[PBE] lanthanum orthoniobate (LaNbO4) [P-4m2] (remark: doubtful): effective mass of electrons = 0.68 m₀
[PBEsol] beta-titanium: density = 4.831 g cm⁻³, average nearest-neighbor distance = 2.775 Å, a = 3.205 Å, mean bond length between the Ti site and its 8 nearest neighbours = 2.775 Å [measured: density 4.32 g/cm³ (β, high-temperature phase, measurement temperature unclear), a = 3.306 Å (β, bcc, high-temperature phase, above 880 °C)]
[LDA] ScPd2In [Fm-3m], on the lattice of ScAg2In: average DOS within approximately ±0.2 eV of the Fermi level = 0.515 states/eV per atom, avg. Fermi velocity v_F = 6.347 10⁵ m/s
[PBEsol] NaLiAg2In4S8 [C2], +4.5% biaxial strain in the (001) plane, other dimensions held: average nearest-neighbor distance = 2.539 Å, smallest first-neighbour distance of indium = 2.494 Å, longest In–X distance (X = first-shell neighbor) = 2.545 Å
[PBE] tripotassium antimonide (K3Sb) [P6_3/mmc], at 1 GPa (remark: doubtful): direction-averaged hole mass m_h (harmonic mean) = 1.456 m₀
[PBE] Fe3PtB4 [Imm2], on the lattice of Fe3NiB4: average DOS within approximately ±0.2 eV of the Fermi level = 0.503 states/eV per atom, spin polarization ratio near the Fermi energy = -56.40 %, largest atomic spin magnetic moment = 1.247 Bohr magnetons
[PBE] RhCo2Pt3 [P4/mmm], +1% uniaxial strain along [100]: volume = 14.0 Å³/atom
[PET-OMat-S (machine-learned potential)] HfZr2TiSi4 [Pm], -1% uniaxial strain along [001]: total energy per atom referenced to zero strain = 1.390 meV per atom, uniaxial tensile stress (negative in compression) = -2.662 GPa
[PBE] LuScSi2O7 [C2]: effective mass of electrons = 2.36 m₀
[SevenNet-0 (machine-learned potential)] Ca2LaSiP [P4mm]: volume = 32.7 Å³/atom
[HSE03] GeSSe, sheet, on the lattice of SnSSe: theoretical band gap = 0.99 eV
[EAM (force field)] Cu3Co2Ni [P-3m1]: volume = 11.8 Å³/atom